Simulation summary

Within GFN1-xTB (tight binding), Pb3GeSe4 in #166 is found to have an incompressibility of 98 GPa. Within r2SCAN, Mn2Fe2InGa3 in Fmmm (remark: not the ground state; doubtful) is found to have an incompressibility of 102 GPa. Within HSE06, SnZrI5Cl in #1 is found to have an incompressibility of 9 GPa. Mo4Cr in #87 was studied in PBEsol, where its incompressibility equals 277 GPa. AgCuAl2S4 in #82 was studied in PBEsol, where its incompressibility equals 83 GPa. Within SevenNet-0 (machine-learned potential), Li2GeO3 in #19 is found to have an incompressibility of 65 GPa. Ag4TiTe4 in #121 was studied in PBEsol, where its incompressibility equals 48 GPa. Within MACE-MPA-0 (machine-learned potential), MgLaPd2 in R-3m is found to have an incompressibility of 69 GPa. Within HSE06, Pd3CuAg2 in #164 is found to have an incompressibility of 128 GPa. Within r2SCAN, MgSn2HgS4 in #10 is found to have an incompressibility of 66 GPa. Within MACE-MPA-0 (machine-learned potential), BaB2GeO6 in #148 is found to have an incompressibility of 105 GPa. Within PBEsol, LaY in #123 is found to have an incompressibility of 34 GPa.